Simulation summary

Within GGA-PBEsol, Cd2ZnHgSe2Te2 [Cm] is found to have a mixing energy relative to CdZnSeTe and CdHgSeTe in the R3m structure of -1.577 meV atom⁻¹.